First-principles data

Zn at the Σ9 (114)[1-10] symmetric tilt grain boundary in bcc W, 1.17 solute atoms per nm² by r²SCAN (remark: this method missed its lab check) => minimum segregation energy over all sites, relative to the most stable bulk W site (negative if bound) -0.97 eV